DFT results

NiMg₃ in Pnma was studied in DFT-r2SCAN, where its interband contribution to ε2 at 0.5 eV equals 105, its interband contribution to ε2 at 0.75 eV equals 67, its interband contribution to ε2 at 1 eV equals 44, its interband contribution to ε2 at 1.25 eV equals 32, its interband contribution to ε2 at 1.5 eV equals 26 and its interband contribution to ε2 at 2 eV equals 21.
Ni2RhCu in P4/mmm was studied in DFT-r2SCAN, where its interband contribution to ε2 at 3 eV equals 11 and its interband contribution to ε2 at 5 eV equals 5.1.
Pd5Cu2Sn in I4/mmm was studied in DFT-r2SCAN, where its interband contribution to ε2 at 3 eV equals 11 and its interband contribution to ε2 at 5 eV equals 5.8.
Within DFT-r2SCAN, RuNb₂Si₂ in C2/m is found to have an interband contribution to ε2 at 3 eV of 16 and an interband contribution to ε2 at 5 eV of 10.
CaYNiO4 in I4mm was studied in r2SCAN+U, where its interband contribution to ε2 at 3 eV equals 1.6 and its interband contribution to ε2 at 5 eV equals 0.73.
NbZrSi₂ in Pmc2₁ was studied in DFT-r2SCAN, where its interband contribution to ε2 at 3 eV equals 14 and its interband contribution to ε2 at 5 eV equals 12.
Pt2Sn3 in P63/mmc was studied in DFT-r2SCAN, where its interband contribution to ε2 at 0.5 eV equals 43, its interband contribution to ε2 at 0.75 eV equals 40, its interband contribution to ε2 at 1 eV equals 28, its interband contribution to ε2 at 1.25 eV equals 25, its interband contribution to ε2 at 1.5 eV equals 25 and its interband contribution to ε2 at 2 eV equals 22.
Rh₅RuTi₆ in Immm was studied in DFT-r2SCAN, where its interband contribution to ε2 at 3 eV equals 22 and its interband contribution to ε2 at 5 eV equals 13.
Ga₇Pd₅Ca in Imm2 was studied in DFT-r2SCAN, where its interband contribution to ε2 at 0.5 eV equals 89, its interband contribution to ε2 at 0.75 eV equals 72, its interband contribution to ε2 at 1 eV equals 56, its interband contribution to ε2 at 1.25 eV equals 38, its interband contribution to ε2 at 1.5 eV equals 25 and its interband contribution to ε2 at 2 eV equals 17.
Within DFT-r2SCAN, Al₃Pd₄La₂ in Cmce is found to have an interband contribution to ε2 at 3 eV of 11 and an interband contribution to ε2 at 5 eV of 8.1.
Within DFT-r2SCAN, In₄AgNi in P4/mmm is found to have an interband contribution to ε2 at 3 eV of 9.1 and an interband contribution to ε2 at 5 eV of 4.2.
Ca2Pt3ZnGe4 in P-4m2 was studied in DFT-r2SCAN, where its interband contribution to ε2 at 3 eV equals 8.0 and its interband contribution to ε2 at 5 eV equals 6.8.
Within DFT-r2SCAN, Al₆Zn₂Pd in Immm is found to have an interband contribution to ε2 at 3 eV of 25 and an interband contribution to ε2 at 5 eV of 4.8.
ZnRh₃Sc₂ in P3̄m1 was studied in DFT-r2SCAN, where its interband contribution to ε2 at 0.5 eV equals 36, its interband contribution to ε2 at 0.75 eV equals 45, its interband contribution to ε2 at 1 eV equals 44, its interband contribution to ε2 at 1.25 eV equals 34, its interband contribution to ε2 at 1.5 eV equals 27 and its interband contribution to ε2 at 2 eV equals 16.
Pt₂Mg₃ in Immm was studied in DFT-r2SCAN, where its interband contribution to ε2 at 3 eV equals 14 and its interband contribution to ε2 at 5 eV equals 4.8.
Within DFT-r2SCAN, ZnScY₂N in P4/mmm is found to have an interband contribution to ε2 at 3 eV of 9.9 and an interband contribution to ε2 at 5 eV of 5.1.
CaRh3P2 in C2/m was studied in DFT-r2SCAN, where its interband contribution to ε2 at 3 eV equals 13 and its interband contribution to ε2 at 5 eV equals 6.5.
InPt₆Pa in P4/mmm was studied in DFT-r2SCAN, where its interband contribution to ε2 at 0.5 eV equals 13, its interband contribution to ε2 at 0.75 eV equals 20, its interband contribution to ε2 at 1 eV equals 30, its interband contribution to ε2 at 1.25 eV equals 34, its interband contribution to ε2 at 1.5 eV equals 34 and its interband contribution to ε2 at 2 eV equals 31.
Mo₅W₄Zr in P4/mmm was studied in DFT-r2SCAN, where its interband contribution to ε2 at 3 eV equals 23 and its interband contribution to ε2 at 5 eV equals 21.
Within DFT-r2SCAN, Ir₄Cu₃CaO₁₂ in Im3̄ is found to have an interband contribution to ε2 at 3 eV of 6.9 and an interband contribution to ε2 at 5 eV of 5.3.
Y₅Si₃C in P6₃/mcm was studied in DFT-r2SCAN, where its interband contribution to ε2 at 0.5 eV equals 25, its interband contribution to ε2 at 0.75 eV equals 17, its interband contribution to ε2 at 1 eV equals 26, its interband contribution to ε2 at 1.25 eV equals 25, its interband contribution to ε2 at 1.5 eV equals 14 and its interband contribution to ε2 at 2 eV equals 13.
Within DFT-r2SCAN, ZrHfSc in I4mm is found to have an interband contribution to ε2 at 0.5 eV of 82, an interband contribution to ε2 at 0.75 eV of 56, an interband contribution to ε2 at 1 eV of 36, an interband contribution to ε2 at 1.25 eV of 23, an interband contribution to ε2 at 1.5 eV of 18 and an interband contribution to ε2 at 2 eV of 15.
Within r2SCAN+rVV10, Bi₄PtPdBa₂ in Amm2 is found to have an interband contribution to ε2 at 3 eV of 10 and an interband contribution to ε2 at 5 eV of 7.7.
Within DFT-r2SCAN, Rh₃MgB in Pm3̄m is found to have an interband contribution to ε2 at 0.5 eV of 37, an interband contribution to ε2 at 0.75 eV of 31, an interband contribution to ε2 at 1 eV of 20, an interband contribution to ε2 at 1.25 eV of 21, an interband contribution to ε2 at 1.5 eV of 20 and an interband contribution to ε2 at 2 eV of 33.
ordered Pt₂Ga₀.₅Al₀.₅ in Cmcm was studied in DFT-r2SCAN, where its interband contribution to ε2 at 3 eV equals 13 and its interband contribution to ε2 at 5 eV equals 7.3.
Ir₅MoSc₂B₂ in P4/mbm was studied in DFT-r2SCAN, where its interband contribution to ε2 at 3 eV equals 22 and its interband contribution to ε2 at 5 eV equals 13.
Within DFT-r2SCAN, BaPtCuZn in R3m is found to have an interband contribution to ε2 at 0.5 eV of 82, an interband contribution to ε2 at 0.75 eV of 44, an interband contribution to ε2 at 1 eV of 27, an interband contribution to ε2 at 1.25 eV of 19, an interband contribution to ε2 at 1.5 eV of 11 and an interband contribution to ε2 at 2 eV of 10.
Ni₂BiTe₂ in R3̄m was studied in r2SCAN+rVV10, where its interband contribution to ε2 at 3 eV equals 12 and its interband contribution to ε2 at 5 eV equals 5.6.
Bi₂Ga in P6/mmm was studied in r2SCAN+rVV10, where its interband contribution to ε2 at 3 eV equals 18 and its interband contribution to ε2 at 5 eV equals 3.2.
RhMnHf₂ in Fm3̄m was studied in DFT-r2SCAN, where its interband contribution to ε2 at 3 eV equals 19 and its interband contribution to ε2 at 5 eV equals 11.
Al₃Zn₅ in Cmmm was studied in DFT-r2SCAN, where its interband contribution to ε2 at 0.5 eV equals 111, its interband contribution to ε2 at 0.75 eV equals 27, its interband contribution to ε2 at 1 eV equals 11, its interband contribution to ε2 at 1.25 eV equals 6.3, its interband contribution to ε2 at 1.5 eV equals 5.0 and its interband contribution to ε2 at 2 eV equals 16.
AlPt₃Ca₃ in Cmcm was studied in DFT-r2SCAN, where its interband contribution to ε2 at 3 eV equals 7.9 and its interband contribution to ε2 at 5 eV equals 6.0.